Simulation summary

formula & system & method & remark & log10 of the backward rate constant in s⁻¹ (300 °C, per site at unit coverages) \\
\hline
the reaction Mo((CH3)3CN)2(N(CH3)2)* → Mo((CH3)3CN)2* + N(CH3)2* on Mo(110) & - & harmonic transition-state theory on optB88-vdW//rev-vdW-DF2 & the same calculation in rev-vdW-DF2 missed its lab check on barriers; a ligand is bound by another atom than usual & 2.2 \\
reaction HCl* → Cl* + H* on Si-terminated tetragonal MoSi2(112) precovered with 4.8 Si per nm² & 1.24 nm² of surface per periodic cell & harmonic transition-state theory on optB88-vdW//rev-vdW-DF2 & the same calculation in rev-vdW-DF2 missed its lab check on clean surfaces' barriers; an adsorbed state may be short-lived & -2.4 \\